First-principles data

Compound  Case  Functional  Remark  Result
(001)-oriented polar orthorhombic Hf$_{0.5}$Zr$_{0.5}$O$_2$ (space group Pca2_1) between short-circuited (110)-oriented molybdenum electrodes  8 cation planes thick, ordered alloy, bcc Mo strained to fit the film, abrupt single-domain model, polarization counted from cubic fluorite, polarized from bottom to top, with one added O atom between cation planes 1 and 2 from the bottom, one per 79 Å², neutral cell, planes counted from the interface that the polarization points away from  r2SCAN+rVV10  not checked against measurements; the defect may be spread over several sites  N(E$_F$) in cation plane 1 0.072 per eV per cation; N(E$_F$) in cation plane 2 0.0040 per eV per cation; N(E$_F$) in cation plane 3 0.00019 per eV per cation; N(E$_F$) in cation plane 4 1.8e-05 per eV per cation; N(E$_F$) in cation plane 5 4.6e-05 per eV per cation; N(E$_F$) in cation plane 6 0.00064 per eV per cation
wurtzite Al$_{0.86}$B$_{0.14}$N(0001) thin-film capacitor with its top and bottom Ir(111) electrodes shorted together  8 cation planes thick, ordered alloy with zigzag chains of the rarer cation, fcc Ir strained to fit the film, abrupt single-domain model, planes counted from the interface that the polarization points away from  r2SCAN+rVV10  not checked against measurements  N(E$_F$) in cation plane 1 0.011 per eV per cation; N(E$_F$) in cation plane 2 0.0014 per eV per cation; N(E$_F$) in cation plane 3 0.00015 per eV per cation; N(E$_F$) in cation plane 4 2.2e-05 per eV per cation; N(E$_F$) in cation plane 5 5e-05 per eV per cation; N(E$_F$) in cation plane 6 0.00043 per eV per cation
(111)-oriented polar orthorhombic Hf$_{0.5}$Zr$_{0.5}$O$_2$ (space group Pca2_1) between short-circuited (0001)-oriented ruthenium electrodes  6 cation planes thick, ordered alloy, hcp Ru strained to fit the film, abrupt single-domain model, polarization counted from cubic fluorite, with Ge in place of all the outermost cations at its top interface, polarized toward the top interface, planes counted from the interface that the polarization points away from  r2SCAN+rVV10  not checked against measurements; the film became distorted at an interface  N(E$_F$) in cation plane 1 0.086 per eV per cation; N(E$_F$) in cation plane 2 0.0050 per eV per cation; N(E$_F$) in cation plane 3 0.00023 per eV per cation; N(E$_F$) in cation plane 4 0.00022 per eV per cation; N(E$_F$) in cation plane 5 0.0043 per eV per cation; N(E$_F$) in cation plane 6 0.044 per eV per cation
a shorted capacitor of monoclinic (P21/c) Hf0.5Zr0.5O2 (001) between Ta-ended TaN(111) electrodes  8 cation planes thick, ordered alloy, clamped to the polar phase's lattice, twofold axis a along the polar phase's long axis, rock-salt TaN strained to fit the film, abrupt single-domain model, planes counted from an interface, mean of both sides  r2SCAN+rVV10  not checked against measurements  N(E$_F$) in cation plane 1 0.11 per eV per cation; N(E$_F$) in cation plane 2 0.0064 per eV per cation; N(E$_F$) in cation plane 3 0.00066 per eV per cation; N(E$_F$) in cation plane 4 6.3e-05 per eV per cation
wurtzite Al$_{0.86}$Sc$_{0.14}$N(0001) capacitor with shorted WSi$_2$(110) electrodes  8 cation planes thick, ordered alloy with zigzag chains of the rarer cation, tetragonal WSi2 strained to fit the film, abrupt single-domain model, planes counted from the interface that the polarization points away from  r2SCAN+rVV10  not checked against measurements; the electrode is strained by up to 7.7%; an electrode reconstructed  N(E$_F$) in cation plane 1 0.017 per eV per cation; N(E$_F$) in cation plane 2 0.0010 per eV per cation; N(E$_F$) in cation plane 3 0.00011 per eV per cation; N(E$_F$) in cation plane 4 2.3e-05 per eV per cation; N(E$_F$) in cation plane 5 9.7e-05 per eV per cation; N(E$_F$) in cation plane 6 0.00066 per eV per cation
a shorted capacitor of wurtzite Al0.67Sc0.33N (0001) between Mo(110) electrodes  8 cation planes thick, ordered alloy with zigzag chains of the rarer cation, bcc Mo strained to fit the film, single domain, with Ti in place of the metal of the electrode's first plane at its top interface, polarized toward the top interface, planes counted from the interface that the polarization points away from  r2SCAN+rVV10  not checked against measurements; an interface reacted  N(E$_F$) in cation plane 1 0.040 per eV per cation; N(E$_F$) in cation plane 2 0.0045 per eV per cation; N(E$_F$) in cation plane 3 0.00061 per eV per cation; N(E$_F$) in cation plane 4 0.00012 per eV per cation; N(E$_F$) in cation plane 5 0.00039 per eV per cation; N(E$_F$) in cation plane 6 0.0027 per eV per cation